First-principles data

Q: What does r2SCAN+rVV10//rev-vdW-DF2 give for splitting of chemisorbed SiBrCl into adsorbed SiBr and a chlorine adatom on Si-terminated Mo3Si(110) (remark: not checked against measurements)?
A: The ΔrE for separately adsorbed species is 0.03 eV.

Task: estimate the r2SCAN+rVV10 result for the reaction Si(NCO)4 → Si(NCO)3* + NCO* on bare Mo(110) (1.12 nm² cell) (remark: not checked against measurements).
Answer: reaction energy with the products still adsorbed, referenced to the separated reactants -5.06 eV

Q: What does rev-vdW-DF2 give for the reaction OOH* → O2* + H* on Cu(111) (remark: not checked against measurements)?
A: The ΔrE for separately adsorbed species is 0.50 eV.

Task: estimate the RPBE//rev-vdW-DF2 result for the reaction Ru(acac)2* → Ru(CH3C(O)CC(CH3)O)(acac)* + H* on Ru/Si-terminated CsCl-type RuSi(110) (acac: acetylacetonate) (remark: this method puts whole depositions too far uphill).
Answer: ΔrE for separately adsorbed species 0.49 eV

Q: What does RPBE//rev-vdW-DF2 give for the reaction Co(EtCp)2* → Co(EtCp)* + (EtCp)* on Al/Co-terminated CoAl(110) (remark: this method puts whole depositions too far uphill)?
A: The ΔrE for separately adsorbed species is -1.24 eV.

Task: estimate the optB88-vdW//r2SCAN+rVV10 result for the reaction O-H* + Mo(NtBu)2(NMe2)2 → O-Mo(NtBu)2(NMe2)* + HNMe2 (Mo(NtBu)2(NMe2)2 = bis(tert-butylimido)bis(dimethylamido)molybdenum) on amorphous Ta2O5 surface with an OH density of 4.7 nm⁻² (1.27 nm² cell) (remark: not checked against measurements; one patch of a glass that a learned potential made; the slab has a lower form).
Answer: reaction energy with the products still adsorbed, referenced to the separated reactants -2.48 eV, overall energy change of reaction from isolated reactants to isolated products -1.45 eV and ΔE_des (gaseous product) 1.03 eV

Task: estimate the RPBE//rev-vdW-DF2 result for splitting of chemisorbed CH3Cl into adsorbed CH3 and a chlorine adatom on Al-terminated Al3Ti(110) (remark: not checked against measurements).
Answer: ΔrE for separately adsorbed species -1.35 eV

Q: What does rev-vdW-DF2//r2SCAN+rVV10 give for the reaction HfCl4 → HfCl3* + Cl* at a full inhibitor layer of ethanethiol (bound by EtSH + OH* → C2H5S* + H2O; 3.3 per nm²) on amorphous HfO2 surface with an OH density of 6.7 nm⁻² (1.19 nm² cell) (remark: not checked against measurements; one patch of a glass that a learned potential made)?
A: The reaction energy with the products still adsorbed, referenced to the separated reactants is -1.01 eV.